[DFT-r2SCAN] HfIr₂ [Cmmm, #65]: density = 19.52 g/cm^3, ΔE vs. competing phases = -6 meV per atom, atomisation energy per atom = 7.79 eV/atom, DOS(EF) = 0.54 per eV per atom